In the lab, Ni3Al (Cu3Au type, Pm-3m) shows a band gap of 0 eV (a metal, no gap). Calculations on Ni<sub>3</sub>Al (Cmmm) with WC yield a theoretical band gap E<sub>g</sub> of 0.00 eV.
With HSE03+SOC, we obtain for La<sub>3</sub>Fe<sub>2</sub>Ge<sub>2</sub> (Immm) a theoretical band gap E<sub>g</sub> of 0.00 eV.